Computed values

We ran DFT (PBEsol) on ordered Sn0.125Si0.875C in Pm (remark: without LO-TO splitting) and found that its top zone-centre optical mode is 909 cm^-1.
When Hf2Si2SeS in P4mm (+1.5% uniaxial strain along [001]) is calculated with DFT (PBE) (remark: without LO-TO splitting), the top zone-centre optical mode is 353 cm^-1.
When δ-AuSn in P63/mmc is calculated with DFT (PBEsol) (remark: without LO-TO splitting), the top zone-centre optical mode is 163 cm^-1.
We ran DFT (PBEsol) on InGa2AlP4 in P-4m2 (remark: without LO-TO splitting) and found that its top zone-centre optical mode is 437 cm^-1.